With LDA, we obtain for the neutral point defect Va_{Mg} in MgZr3 (space group Pmmn) (32-atom supercell) a DOS near EF (about ±0.4 eV) of 1.184 states/eV per atom.
Calculations on the point defect Sn_{Ti} (site 1 of 3) in Ti3CrCN3 (space group R3m) (doped with 16.7% tin) with PBEsol yield a DOS near EF (about ±0.4 eV) of 0.341 states/eV per atom, a DOS spin polarization near EF of 5.02 %, a net μ_spin per cell of 4.373 μB and a largest atomic spin magnetic moment of 2.127 μB.
Calculations on the neutral point defect Va_{Ag} (next to 3 Ag, 8 Ca and 3 Rh) in Ca4RhAg3 (space group R-3m) (32-atom supercell) with HSE06 yield a DOS near EF (about ±0.4 eV) of 0.404 states/eV per atom.
Calculations on the neutral point defect Va_{Zn} in CoPd6Zn (space group P4/mmm) (32-atom supercell) with PBEsol yield a DOS near EF (about ±0.4 eV) of 1.175 states/eV per atom, a DOS spin polarization near EF of -32.31 % and a largest atomic spin magnetic moment of 2.096 μB.